First-principles data

* monoclinic cesium yttrium cobalt chloride CsYCoCl6 (space group C2): r2SCAN+U+rVV10 formation enthalpy -2.02 eV per atom
* orthorhombic strontium indium arsenide Sr2InAs2 (space group Cmc21): r2SCAN+rVV10 absorptive part of the interband relative permittivity at 3 eV 11, absorptive part of the interband relative permittivity at 5 eV 7.5